First-principles data

[HISS] palladium zinc silicide (Pd5Zn2Si) (#55), Zn-site Cu (CuZn), 1 in 8: density of states within about 0.4 eV of the Fermi level = 0.194 states/eV per atom
[DFT-PBEsol] PdAl3 intermetallic (#62), Al-site Sn (SnAl) (9-fold site), 1 in 24: density of states within about 0.4 eV of the Fermi level = 0.272 states/eV per atom